First-principles data

Task: estimate the r2SCAN meta-GGA result for the Fe-Pt compound Fe5Pt [Cmmm].
Answer: net magnetization 2.45 Bohr magnetons per atom

Task: estimate the vdW-DF-C09 result for BaIrSiO6 [P312] (-1% uniaxial strain along [11-20]).
Answer: net magnetization 0.14 Bohr magnetons per atom

Q: What does SCAN give for NaMgCuF6 (sodium magnesium copper fluoride) [P312]?
A: The net magnetization is 0.22 Bohr magnetons per atom.

Task: estimate the vdW-DF-cx result for ordered MnCo2In1.5Ga1.5 [I4/mmm].
Answer: net magnetization 0.42 Bohr magnetons per atom

Task: estimate the PBEsol+SOC result for the Co-In compound CoIn [Pm-3m] (using the RhIn cell parameters).
Answer: net magnetization 0.27 Bohr magnetons per atom

Q: What does DFT (PBEsol) give for Co8N (cobalt nitride) [Fm-3m]?
A: The net magnetization is 1.22 Bohr magnetons per atom.

Task: estimate the PBEsol+U result for PrAuSi (praseodymium gold silicide) [P6_3mc] (remark: doubtful: the run may have ended in a false, metastable or unconverged electronic or spin state).
Answer: net magnetization 0.74 Bohr magnetons per atom

Task: estimate the r²SCAN+rVV10 result for CrS2 (chromium sulfide) [P-3m1].
Answer: net magnetization 0.71 Bohr magnetons per atom

Task: estimate the r2SCAN meta-GGA result for Cs2CoRhS4 (cesium cobalt rhodium sulfide) [Imm2].
Answer: net magnetization 0.25 Bohr magnetons per atom

Q: What does r²SCAN+rVV10 give for Cs2CrF5 (cesium chromium fluoride) [P4/mmm]?
A: The net magnetization is 0.00 Bohr magnetons per atom.

Q: What does PBEsol+SOC give for Ba2FeWO6 (barium iron tungsten oxide) [Fm-3m]?
A: The net magnetization is 0.40 Bohr magnetons per atom.

Task: estimate the LDA+U result for GdGaO3 [R-3c].
Answer: net magnetization 1.40 Bohr magnetons per atom

Task: estimate the r²SCAN+SOC result for full-Heusler GaMnCo2.
Answer: net magnetization 1.10 Bohr magnetons per atom
As measured, GaMnCo2 (Fm-3m) has a saturation moment per atom of 1.01 μB (L21, spontaneous magnetisation at 4.2 or 5 K).

Task: estimate the HSE06 hybrid DFT result for RuK2O2F [P-3m1].
Answer: net magnetization 0.17 Bohr magnetons per atom

Task: estimate the r2SCAN meta-GGA result for YMoO3 (yttrium molybdenum oxide) [Pnma] (+2.4% strain along [001], no Poisson relaxation) (remark: not the ground state).
Answer: net magnetization 0.60 Bohr magnetons per atom

Task: estimate the rev-vdW-DF2 result for AuO2F6 [P-1].
Answer: net magnetization 0.11 Bohr magnetons per atom

Task: estimate the r2SCAN meta-GGA result for Cu2NiSnO4 [P2/m].
Answer: net magnetization 0.25 Bohr magnetons per atom

Task: estimate the DFT (PBEsol) result for the Hf-Fe-Pd compound HfFe4Pd [F-43m] (strained +6.75% in shear between [110] and [001]).
Answer: net magnetization 1.30 Bohr magnetons per atom

Q: What does r2SCAN meta-GGA give for Pd7Ni [Fm-3m]?
A: The net magnetization is 0.50 Bohr magnetons per atom.

Q: What does r2SCAN meta-GGA give for NaFePb2O6 (sodium iron lead oxide) [R3]?
A: The net magnetization is 0.30 Bohr magnetons per atom.

Task: estimate the DFT (PBEsol) result for Pb2Fe2OS2F2 [I4/mmm] (at 2 GPa).
Answer: net magnetization 0.77 Bohr magnetons per atom

Q: What does r²SCAN+rVV10 give for the V-Mn-Al-Ga compound V3Mn6Al2Ga [Immm] (remark: doubtful)?
A: The net magnetization is 1.07 Bohr magnetons per atom.

Q: What does HLE17 give for V2Zr3CN4 [P3m1]?
A: The net magnetization is 0.07 Bohr magnetons per atom.

Task: estimate the DFT (PBEsol) result for TiRhCuGa [F-43m] (on the lattice of TiRhCuSn).
Answer: net magnetization 0.00 Bohr magnetons per atom

Task: estimate the WC result for Ce2BiO2 (cerium bismuth oxide) [I4/mmm].
Answer: net magnetization 0.21 Bohr magnetons per atom

Q: What does DFT (PBEsol) give for TiSTe [P-6m2]?
A: The net magnetization is 0.03 Bohr magnetons per atom.

Task: estimate the r2SCAN meta-GGA result for CrHfAs2 (chromium hafnium arsenide) [P-3m1] (biaxially strained by +2% in the (0001) plane).
Answer: net magnetization 0.00 Bohr magnetons per atom

Task: estimate the optB86b-vdW+SOC result for Sr2MoH2 (strontium molybdenum hydride) [Fmmm].
Answer: net magnetization 0.81 Bohr magnetons per atom

Task: estimate the r2SCAN meta-GGA result for CrCoGe (chromium cobalt germanide) [P6_3/mmc].
Answer: net magnetization 1.12 Bohr magnetons per atom

Q: What does r2SCAN meta-GGA give for the Nb-Mn-Ir-Ni compound NbMnIrNi [Pmmm]?
A: The net magnetization is 0.69 Bohr magnetons per atom.

Task: estimate the DFT (PBEsol) result for VW2S4 [C2/m].
Answer: net magnetization 0.04 Bohr magnetons per atom

Task: estimate the DFT (PBEsol) result for MgNi2Zn3 [P6/mmm] (on the lattice of MgPd2Zn3).
Answer: net magnetization 0.00 Bohr magnetons per atom